Simulation summary

trigonal ReZrS3Te in P3m1; SevenNet-0 (machine-learned potential) (remark: doubtful: it includes the strain energy of another functional's geometry); formation energy -0.59 eV per atom
monoclinic ZrHf2CN2 in C2, C2 ordering; PET-OMAD-S (machine-learned potential); formation energy -1.70 eV per atom
monoclinic Zr2LiS4 in C2/m; PET-OMat-S (machine-learned potential); formation energy -1.59 eV per atom
hexagonal Co4WNb in P-6m2; r²SCAN (remark: doubtful: a missing or small moment may come from starting with too little spin, or none); formation energy 0.09 eV per atom
monoclinic InBNSb in Cm; vdW-DF-cx; formation energy 0.05 eV per atom
tetragonal SnGe3 in P-4m2; PBEsol; formation energy 0.04 eV per atom
Pb2ZrSnO6 in I4/m; PBEsol; formation energy -2.05 eV per atom
InGa2AlO6 in Cm; PBE; formation energy -1.94 eV per atom
PbGa in I-4m2; SCAN; formation energy 0.18 eV per atom
orthorhombic CdSbSnBr in Pmmn; PBEsol; formation energy -0.26 eV per atom
NiTiGe half-Heusler; r²SCAN; formation energy -0.76 eV per atom
triclinic Sn3PtP2 in P1; BLYP (remark: doubtful: it includes the strain energy of another functional's geometry); formation energy -0.13 eV per atom
tetragonal AlInCuTi in P4mm; LDA (remark: doubtful: it includes the strain energy of another functional's geometry); formation energy -0.20 eV per atom
tetragonal PbGeO2 in P4/nmm; PBE (remark: doubtful: it includes the strain energy of another functional's geometry); formation energy -1.03 eV per atom
Y2GaAlN4 in Cm; PBEsol; formation energy -1.14 eV per atom
trigonal Mg3CdS3Te in P3m1; PBEsol; formation energy -1.03 eV per atom
cubic ZrPbSr2O6 in Fm-3m; r²SCAN (remark: doubtful: it includes the strain energy of another functional's geometry); formation energy -2.73 eV per atom
NbTaO2Se2, nanosheet; SevenNet-0 (machine-learned potential); formation energy -1.55 eV per atom
FeSO4 in Cmcm; PBEsol; formation energy -1.28 eV per atom [observed: formation enthalpy = -928.85 kJ/mol (298 K)]
Pb2HfTiO6 in Fm-3m; r²SCAN; formation energy -2.71 eV per atom
orthorhombic SnTiCa2O6 in Pmm2; PBEsol (remark: doubtful: it includes the strain energy of another functional's geometry); formation energy -2.67 eV per atom
Al2InGaS6 in P-6m2; MACE-MPA-0 (machine-learned potential); formation energy -0.57 eV per atom
rhombohedral Ti2Si4C5 in R-3m; r²SCAN (remark: doubtful: it includes the strain energy of another functional's geometry); formation energy -0.31 eV per atom
Ba2TiSnO6 in P4/mmm; PBEsol; formation energy -2.76 eV per atom
GeZrO4 in P-4m2; PBEsol (remark: doubtful: it includes the strain energy of another functional's geometry); formation energy -2.39 eV per atom
rhombohedral Mg2AsBr in R3m; PBE+D3(BJ); formation energy -0.75 eV per atom
cubic MoHgCsS4 in F-43m; vdW-DF-cx (remark: doubtful: it includes the strain energy of another functional's geometry); formation energy -0.41 eV per atom
CdCu3S4 in P4mm; PET-OMat-S (machine-learned potential) (remark: doubtful: it includes the strain energy of another functional's geometry); formation energy -0.03 eV per atom
orthorhombic Ru2Hf3N5 in Immm; PBE; formation energy -0.90 eV per atom
triclinic Mn8LiO16 in P1; PBE+U; formation energy -1.86 eV per atom
orthorhombic SnSi3O8 in Cmmm; PBEsol; formation energy -2.47 eV per atom
trigonal HfIn2MgO6 in P-3m1; PBEsol; formation energy -2.24 eV per atom